OH-terminated α-cristobalite SiO2(101), 4.9 single SiOH/nm², reaction O-BMe2* + O3 → O-BMe(OOOMe)* (oxidant's insertion; following O-H* + BMe3 → O-BMe2* + CH4; the grafted B is bonded to one O of the surface), slab model with a 1.63 nm² lateral cell
functional: r²SCAN+rVV10
remark: other bonds change too
net charge of the reacting B atom from Bader analysis of the transition state: 2.17 e
net charge of the reacting C atom from Bader analysis of the transition state: -0.61 e